We ran rev-vdW-DF2 + harmonic transition-state theory on the outward N diffusion step at the Ti$_{5}$Si$_{3}$(0001) surface terminated by Si and Ti (4.2 N/nm² adlayer (2 per cell), initial state: weakest-bound atom at its most stable site up to 2.15 Å deep, final state: at its most stable surface site, others adsorbed throughout) (remark: not checked against measurements; a whole plane shifted sideways, so it may depend on the slab's size; a lower route may have been missed; rough, as the saddle is mainly a motion of other atoms) and found that its log₁₀(k/s⁻¹) at 200 °C is -19.1, its log₁₀(k/s⁻¹) at 300 °C is -13.5 and its log₁₀(k/s⁻¹) at 400 °C is -9.5.
When the outward H diffusion step at the TiSi(210) surface terminated by Si and Ti (axes b < c < a, 1.0 H atoms/nm², from its most stable site up to 2.15 Å deep to that on the surface, no tunneling) is calculated with r2SCAN+rVV10 + harmonic transition-state theory on rescaled rev-vdW-DF2 geometries and vibrations (remark: not checked against measurements), the log₁₀(k/s⁻¹) at 200 °C is 8.3, the log₁₀(k/s⁻¹) at 300 °C is 9.2 and the log₁₀(k/s⁻¹) at 400 °C is 9.8.
We ran transition-state theory on r2SCAN+rVV10 on the reaction Si-O + H2S → Si-SH + H-O of one molecule with one Si-O bond in porous low-k organosilicate glass (SiCOH) with two methyl groups per three Si atoms (simulated as Si$_{27}$C$_{18}$O$_{45}$H$_{54}$) (one bond chosen as representative, 1.61 Å long, coordination 4 O at the attacked Si and 2 Si at the leaving O, angle at that O 149°) (remark: not checked against measurements; the glass is a bond-switching model; may be several orders of magnitude too high; rough, as the saddle's unstable mode wasn't resolved; no tunnelling or back reaction) and found that its log10 rate coefficient (s⁻¹, molecule already at the bond, 25 °C) is -26.9 and its log10 of the reaction rate per bond in s⁻¹ at 25 °C, in equilibrium with the gas at 1 bar is -27.4.
When N diffusion into the Si-terminated C49-TiSi$_{2}$(021) surface (axes a < c < b, 1.2 N atoms/nm², from its most stable site on the surface to that up to 2.37 Å deep) is calculated with RPBE + harmonic transition-state theory on rescaled rev-vdW-DF2 geometries and vibrations (remark: not checked against measurements; the real surface would probably be partly covered by its own adatoms), the log₁₀(k/s⁻¹) at 200 °C is -13.9, the log₁₀(k/s⁻¹) at 300 °C is -9.2 and the log₁₀(k/s⁻¹) at 400 °C is -5.9.
When outward C diffusion at the Al-terminated (110) surface of γ-TiAl (indices of the four-atom cell, 1.5 C atoms/nm², from its most stable site up to 2.15 Å deep to that on the surface) is calculated with rev-vdW-DF2 + harmonic transition-state theory (remark: not checked against measurements), the log₁₀(k/s⁻¹) at 200 °C is -10.2, the log₁₀(k/s⁻¹) at 300 °C is -6.1 and the log₁₀(k/s⁻¹) at 400 °C is -3.2.
When B out-diffusion at the Nb(110) surface (areal density 1.6 B atoms/nm², from the strongest binding site no more than 2.15 Å below the surface to the strongest one on it) is calculated with r2SCAN+rVV10 + harmonic transition-state theory on rescaled rev-vdW-DF2 geometries and vibrations (remark: not checked against measurements), the log₁₀(k/s⁻¹) at 200 °C is 3.2, the log₁₀(k/s⁻¹) at 300 °C is 4.9 and the log₁₀(k/s⁻¹) at 400 °C is 6.2.
When the reaction Na-O + NH3 → Na-NH2 + H-O of one molecule with one Na-O bond in amorphous phase of Na$_{2}$Si$_{2}$O$_{5}$ (for one 2.27 Å bond chosen for a low-energy transition state, attacked Na bonded to 4 O, leaving O bonded to 1 Si and 3 Na at 88°, 120° and 139° to that bond) is calculated with transition-state theory on r2SCAN+rVV10 (remark: not checked against measurements; a learned potential made the glass; other bonds change too; the search is unsure in glasses with a metal; rough, as the saddle's unstable mode wasn't resolved; a higher saddle may lie on the way; no tunnelling or back reaction), the log10 rate coefficient (s⁻¹, molecule already at the bond, 400 °C) is 4.3 and the log10 rate coefficient (s⁻¹, molecule already at the bond, 900 °C) is 8.1.
We ran rev-vdW-DF2 + harmonic transition-state theory on inward diffusion of N at the Si-terminated tetragonal WSi2(112) surface (the most weakly bound atom of an adsorbed layer of 4.8 N atoms/nm² (4 per cell), with the others left on the surface, from its most stable site on the surface to that up to 2.15 Å deep) (remark: not checked against measurements; the saddle leads to a state with a displaced host atom) and found that its log₁₀(k/s⁻¹) at 200 °C is -6.6, its log₁₀(k/s⁻¹) at 300 °C is -3.2 and its log₁₀(k/s⁻¹) at 400 °C is -0.8.